Formula  System  Functional  Remark  Si-29 contact hyperfine constant [MHz]  Anisotropic ²⁹Si hyperfine constant b (A∥ = a + 2b) [MHz]
4H-silicon carbide  Ti–S complex (Ti_Si–S_C), 4H polytype, charge +1, spin 1/2, on the quasi-cubic site of C and the quasi-cubic site of Si, about Cs symmetry, nucleus: Si with 4 C at 1.84 to 1.94 Å, 2.7 Å from the atom with the most spin, mean of 2 alike  PBEsol on HSE06 geometries  not fully relaxed; the isotropic part lacks core polarization  -27.8  -0.71
silicon  In–C complex (In_Si–C_Si), charge 0, spin 1/2, about Cs symmetry, nucleus: Si with 4 Si at 2.36 Å, 3.78 Å from the atom with the most spin, mean of 2 alike, the higher in isotropic coupling's size of 2 such  DFT-HSE06  the cell is far too small for this state; the isotropic part lacks core polarization  -3.87  -3.84